With rev-vdW-DF2, we obtain for cyclo[C(CH3)CH2CH2CH2CH2]* on Rh(111) (remark: some starts fell apart, so it may be short-lived) a net Bader charge on the adsorbate of -0.06 e, a work function change on adsorption (one adsorbate per 1.01 nm²) of -0.88 eV and a highest harmonic wavenumber of the adsorbate of 2990 cm-1.
Calculations on Ru(tmm)(CO)2 adsorbed on Ru(10-11) (tmm: trimethylenemethane) with rev-vdW-DF2 yield a net Bader charge on the adsorbate of -1.10 e, a work function change on adsorption (one adsorbate per 0.93 nm²) of -0.23 eV and a highest harmonic wavenumber of the adsorbate of 3022 cm-1.
Calculations on Ti(CH3)2 adsorbed on the N/Ti termination of TiN(100) with rev-vdW-DF2 yield a net Bader charge on the adsorbate of -0.07 e, a work function change on adsorption (one adsorbate per 1.07 nm²) of -0.03 eV and a highest harmonic wavenumber of the adsorbate of 3058 cm-1.
With rev-vdW-DF2, we obtain for CH3CH2CHC/C54-TiSi2(131) (Si/Ti-terminated, axis convention a < b < c) a net Bader charge on the adsorbate of -1.65 e, a work function change on adsorption (one adsorbate per 1.11 nm²) of -0.47 eV and a highest harmonic wavenumber of the adsorbate of 2989 cm-1.
With r2SCAN+rVV10, we obtain for aniline adsorbed on amorphous Al2O3 with 7.2 F per nm² (adsorbed without dissociation, 0.90/nm²) (remark: one small patch, and a learned potential made the glass; the surface is metastable, as it has a lower form; a bond of the surface opens) a net Bader charge on the adsorbate of 0.07 e and a vacuum level shift on adsorption of -0.74 eV.
Calculations on SiH2N(CH3)2/NiSi2(111) (Si-terminated) with rev-vdW-DF2 yield a net Bader charge on the adsorbate of -0.24 e, a work function change on adsorption (one adsorbate per 1.15 nm²) of -0.83 eV and a highest harmonic wavenumber of the adsorbate of 3037 cm-1.
Calculations on RuCp2 adsorbed on θ-TaN(0001), with a full layer of NH in the places of the next N (coverage 1.12 per nm², intact) with r2SCAN+rVV10 (remark: an idealized termination) yield a net Bader charge on the adsorbate of -0.01 e and a work function change on adsorption of -0.05 eV.
With rev-vdW-DF2, we obtain for CH3C(CH2)N adsorbed on the Ni/Si termination of NiSi(111) a net Bader charge on the adsorbate of -1.35 e, a work function change on adsorption (one adsorbate per 1.16 nm²) of -0.62 eV and a highest harmonic wavenumber of the adsorbate of 3033 cm-1.
With r2SCAN+rVV10, we obtain for the O adatom on H-terminated Ge(110), each top Ge atom bearing one H (adsorbate density 0.74 nm^-2) (remark: at best metastable, as a reacted form is lower in r2SCAN+rVV10; a bond of the surface opens) a net Bader charge on the adsorbate of -1.28 e, a vacuum level shift on adsorption of 0.03 eV and a magnitude of the adsorbate's Hirshfeld spin moment of 0.00 μB.
Calculations on AlEt3 adsorbed on bare monoclinic HfO2(-111) (adsorbed without dissociation, 0.76/nm²) with r2SCAN+rVV10 yield a net Bader charge on the adsorbate of 0.11 e and a vacuum level shift on adsorption of -0.06 eV.
With r2SCAN+rVV10, we obtain for Sn(NMe2)4 adsorbed on bare β-Ga2O3(010) (adsorbed without dissociation, 0.73/nm²) (remark: partly dissociated, with a bond stretched by over 18%; the surface is metastable, as it has a lower form) a net Bader charge on the adsorbate of 0.34 e and a vacuum level shift on adsorption of -1.51 eV.
Calculations on SiH3(NMe2) adsorbed on bare Mo(110) (coverage 0.89 per nm², intact) with r2SCAN+rVV10 (remark: at best metastable, as a reacted form is lower in r2SCAN+rVV10) yield a net Bader charge on the adsorbate of -0.66 e and a work function change on adsorption of -0.64 eV.
With rev-vdW-DF2, we obtain for Ir(acac)(CO)2 adsorbed on Ir(111) precovered with 1.2 acac per nm² (1.61 nm² cell, acac: acetylacetonate) a net Bader charge on the adsorbate of -0.28 e, a work function change on adsorption of -0.19 eV and a highest harmonic wavenumber of the adsorbate of 3113 cm-1.
With r2SCAN+rVV10, we obtain for acetic acid adsorbed on hydroxylated monoclinic ZrO2(-111), with 4.5 bridging OH per nm² (adsorbed without dissociation, 0.75/nm²) (remark: at best metastable, as a reacted form is lower in r2SCAN+rVV10; a bond of the surface opens) a net Bader charge on the adsorbate of -0.03 e and a vacuum level shift on adsorption of -0.12 eV.
Calculations on Ni(acac)2 adsorbed on α-cristobalite SiO2(101) with 4.9 single silanols per nm² (adsorbed without dissociation, 0.61/nm²) with r2SCAN+rVV10 yield a net Bader charge on the adsorbate of 0.10 e and a vacuum level shift on adsorption of -0.73 eV.
With rev-vdW-DF2, we obtain for Al(CH3CH(CH2)CH3)(EtCp) adsorbed on Al/Ni-terminated NiAl(110) a net Bader charge on the adsorbate of 0.32 e, a work function change on adsorption (one adsorbate per 1.64 nm²) of -0.45 eV and a highest harmonic wavenumber of the adsorbate of 3121 cm-1.
Calculations on MoO2Cl2 adsorption on chlorinated rutile-phase TiO2(110) (2.6 Cl_t and 2.6 Cl_br per nm²) (adsorbed without dissociation, 0.87/nm²) with r2SCAN+rVV10 yield a net Bader charge on the adsorbate of 0.03 e and a vacuum level shift on adsorption of -0.88 eV.
Calculations on TaCl5 on the fully Si–OH terminated 4H-SiC(0001) surface (adsorbed without dissociation, 1.02/nm²) with r2SCAN+rVV10 (remark: an idealized termination) yield a net Bader charge on the adsorbate of 0.02 e and a vacuum level shift on adsorption of -0.29 eV.
With rev-vdW-DF2, we obtain for adsorbed CHCHCHCHCHCH on Co(0001) a net Bader charge on the adsorbate of -1.03 e, a work function change on adsorption (one adsorbate per 0.85 nm²) of -1.04 eV and a highest harmonic wavenumber of the adsorbate of 3007 cm-1.
With r2SCAN+rVV10, we obtain for AlEt3 adsorbed on bare Ti(0001) (adsorbed without dissociation, 0.84/nm²) (remark: the slab's magnetism is unchecked; the slab's magnetism is probably much exaggerated; at best metastable, as a reacted form is lower in r2SCAN+rVV10; some Bader basins are ill defined) a net Bader charge on the adsorbate of -1.90 e.
With rev-vdW-DF2, we obtain for SiBr2N(CH3)2 adsorbed on Si-terminated ZrSi2(021) (axes c < a < b) a net Bader charge on the adsorbate of -0.30 e, a work function change on adsorption (one adsorbate per 0.92 nm²) of -0.56 eV and a highest harmonic wavenumber of the adsorbate of 3036 cm-1.
With r2SCAN+rVV10, we obtain for TiCl4 adsorbed on zinc-blende ZnS(110), with one H2S for each top Zn, a third of them split into SH and H (adsorbed without dissociation, 0.82/nm²) a net Bader charge on the adsorbate of -0.17 e and a vacuum level shift on adsorption of 0.72 eV.
Calculations on Cp adsorbed on W(110) with rev-vdW-DF2 yield a net Bader charge on the adsorbate of -1.03 e, a work function change on adsorption (one adsorbate per 1.14 nm²) of -0.74 eV and a highest harmonic wavenumber of the adsorbate of 3118 cm-1.
Calculations on HF adsorbed on OH-terminated amorphous InGaZnO4 (6.9 OH nm⁻²) (adsorbed without dissociation, 0.86/nm²) with r2SCAN+rVV10 (remark: one small patch, and a learned potential made the glass; the surface is metastable, as it has a lower form; at best metastable, as a reacted form is lower in r2SCAN+rVV10; a bond of the surface opens) yield a net Bader charge on the adsorbate of -0.10 e and a vacuum level shift on adsorption of 0.60 eV.
Calculations on CH2CH on Al/Sc-terminated Al3Sc(111) with 13.8 preadsorbed N atoms/nm² (slab cell with a surface area of 1.16 nm²) with rev-vdW-DF2 (remark: the surface itself rearranges; the layer rearranges into a higher form than its reference, and a lower one may exist; the layer has a lower arrangement that the search missed; the layer is metastable) yield a net Bader charge on the adsorbate of -2.11 e, a work function change on adsorption of -0.43 eV and a highest harmonic wavenumber of the adsorbate of 2923 cm-1.
With r2SCAN+rVV10, we obtain for SiHCl3 adsorbed on Si(100)-(2×1), with one F on each dimer atom (coverage 0.85 per nm², intact) (remark: at best metastable, as a reacted form is lower in r2SCAN+rVV10) a net Bader charge on the adsorbate of 0.03 e and a vacuum level shift on adsorption of -0.20 eV.
With r2SCAN+rVV10, we obtain for SiMe3(NHSiMe3) adsorbed on β-Si3N4(0001) with 6.0 NH2 and 6.0 NH per nm² (adsorbed without dissociation, 0.67/nm²) a net Bader charge on the adsorbate of -0.02 e and a vacuum level shift on adsorption of 0.20 eV.
With r2SCAN+rVV10, we obtain for AlEt3 adsorbed on hydroxylated hexagonal La2O3(0001), with 10.0 OH per nm² (adsorbed without dissociation, 0.83/nm²) (remark: one of several forms of this termination; the surface is metastable, as it has a lower form) a net Bader charge on the adsorbate of 0.00 e and a vacuum level shift on adsorption of 0.94 eV.
With rev-vdW-DF2, we obtain for Cu(CF3C(O)CC(CF3)O) adsorbed on Al-terminated θ-CuAl2(001) a net Bader charge on the adsorbate of -3.43 e, a work function change on adsorption (one adsorbate per 1.83 nm²) of 0.84 eV and a highest harmonic wavenumber of the adsorbate of 1495 cm-1.
With r2SCAN+rVV10, we obtain for MeSO3H adsorbed on bare β-Mo2N(001) (adsorbed without dissociation, 0.69/nm²) (remark: the surface is metastable, as it has a lower form; at best metastable, as a reacted form is lower in r2SCAN+rVV10) a net Bader charge on the adsorbate of -0.09 e and a work function change on adsorption of -0.99 eV.
Calculations on dimethylamine (DMA) on clean Ta(110) (adsorbed without dissociation, 0.81/nm²) with r2SCAN+rVV10 yield a net Bader charge on the adsorbate of -0.02 e and a work function change on adsorption of -0.95 eV.
Calculations on CH3NHC* on the Si-terminated RhSi(011) surface (MnP structure type, axes b < a < c) with rev-vdW-DF2 yield a net Bader charge on the adsorbate of -0.50 e, a work function change on adsorption (one adsorbate per 1.58 nm²) of -0.73 eV and a highest harmonic wavenumber of the adsorbate of 3390 cm-1.